Computed values

AsCaSn in P4/nmm, tetragonal by r²SCAN -> density 4.99 g/cm³, energy above competing phases 226 meV/atom, cohesive energy 3.37 eV/atom, states at Fermi level 0.42 per eV per atom